Simulation summary

Calculations on one impact of a neutral 6.8 eV Xe atom on pristine Pt(111) (incident at 45° from the normal, on a line that passes 1.08 Å from Pt at the top and 1.87 Å from Pt at the top, slab at 0 K) with r2SCAN molecular dynamics (remark: not checked against measurements; one trajectory, not a mean) yield a kinetic energy of the scattered Xe of 3.87 eV, an E_f/Ei of the scattered Xe of 56.9 %, a polar emission angle of reflected xenon, measured from the target normal of 53 ° and a deflection angle of the reflected Xe from its incoming direction of 83 °.